When CH₃O on F-precovered Mo(110) (7.1 F/nm²) (1.12 nm² cell) is calculated with rev-vdW-DF2, the minimum bond length from adsorbed-species oxygen to surface molybdenum is 2.11 Å, the adsorbate C–H bond length is 1.10 Å and the adsorbate C–O bond length is 1.45 Å.